BaS2F10 [#15] | r2SCAN+rVV10 | ratio of bulk modulus to shear modulus: 2.30 | longitudinal sound velocity: 2.93 km s⁻¹ | shear sound velocity: 1.54 km s⁻¹ | average sound velocity: 1.72 km s⁻¹ | θ_D: 211 K | lower limit of lattice thermal conductivity: 0.57 W/(m K)